crystal  system  functional  shortest bond from adsorbate O to surface Si [Å]
EtOH adsorbed on bare CoSi2(111), ending in a Si-Co-Si trilayer  0.91 intact molecules per nm²  rev-vdW-DF2  1.94